According to hybrid DFT (HSE06), Li2ThGeSe4 (P2/m) has an enthalpy of formation of -1.3 eV per atom.